Within GGA-PBEsol, ilmenite-type NaNbO3 in R-3 is found to have a shear modulus of 40 GPa and an elastic modulus (E) of 103 GPa.
FeVO4 (iron orthovanadate) in P21 was studied in r2SCAN+U, where its magnetization M equals 0.00 μ_B/atom.